Simulation summary

Compound, Case, Theory, Remark, Result
amorphous In-Ga-Zn oxide (In:Ga:Zn = 2:1:1), "In atom (with a share of the trapped electrons; neighbours O at 2.13, 2.18, 2.23 and 2.28 Å; H at 2.10 Å; nearest metal In at 3.02 Å; 1.98 Å from the defect) at an O vacancy holding one H (charge -1; as H on metal; the missing O was bonded to 2 In and 1 Ga; nearest metals In at 2.0 Å, In at 2.1 Å, Ga at 2.1 Å, Zn at 2.7 Å and Zn at 3.2 Å)", HSE06 on r2SCAN geometries, "such values missed their lab check, which had only other elements; a learned potential made the glass; it may ionize in a larger cell; metals trap two of the electrons, and in HSE06 such forms are almost never as stable as charge +1", ¹¹⁵In quadrupolar coupling constant C_Q 213 MHz; asymmetry parameter of the nuclear quadrupole interaction 0.27
"NH₂/NH-terminated β-Si₃N₄(0001) (6.0 and 6.0 nm⁻², respectively)", "reaction N-H* + TiBr4 → N-TiBr3* + HBr (first ligand exchange), calculated in a cell of 1.50 square nanometers", rev-vdW-DF2//r2SCAN+rVV10, not checked against measurements, E(pre-reaction complex) − E(surface) − E(gas-phase reactant) -0.76 eV; reaction energy from separated reactants to separated products 0.02 eV; relative energy of the adsorbed product state before desorption (separated reactants = 0) -0.08 eV; E_des of the gas-phase product 0.11 eV
"(Na, Y)-codoped w-ZnO with Na on 16.7% and Y on 16.7% of cation sites", "stress-free, single Zn₃₂Na₈Y₈O₄₈ special quasirandom structure, collective polarization reversal through the hexagonal-BN-like intermediate", GGA-PBEsol, the same calculation in r2SCAN+rVV10 missed its lab check; real films switch at far lower fields, "intrinsic E_c from the steepest slope of the path (forward) 9.4 MV/cm; intrinsic coercive field from max. dE/dP along the path, backward switching 8.5 MV/cm"
gaseous GaCl2(StBu), name: (tert-butanethiolato)dichlorogallium, binary-encounter-Bethe (BEB) theory on G0W0 levels//ωB97X-D3(BJ), not checked against measurements, Maxwellian EII rate coefficient at kT_e = 2 eV 5.1e-16 m³/s; Maxwellian EII rate coefficient at kT_e = 3 eV 4.6e-15 m³/s; Maxwellian EII rate coefficient at kT_e = 5 eV 3.2e-14 m³/s; Maxwellian EII rate coefficient at kT_e = 10 eV 1.7e-13 m³/s